DFT results

MgSc₂MoO₆ (space group R3)
functional: r2SCAN meta-GGA
largest atomic spin magnetic moment: 1.227 Bohr magnetons

MnCo₇ (space group Fm3̄m)
functional: r2SCAN meta-GGA
near-Fermi-level density of states (DOS, window half-width ≈ 0.4 eV): 0.691 states/eV per atom
spin polarization near EF: -56.23 %
largest atomic spin magnetic moment: 3.381 Bohr magnetons

Ti₂Te (space group I4/mmm)
functional: DFT (PBEsol)
near-Fermi-level density of states (DOS, window half-width ≈ 0.2 eV): 0.740 states/eV per atom
average Fermi velocity: 3.880 10⁵ m/s

CdZn₂O₃ (space group I4̄m2), Al-on-Zn substitution (AlZn), 1 in 10
functional: r2SCAN+rVV10
computed largest spacing between adjacent energy levels near the Fermi level: 0.602 eV
computed gap between the highest occupied and lowest unoccupied levels: 0.000 eV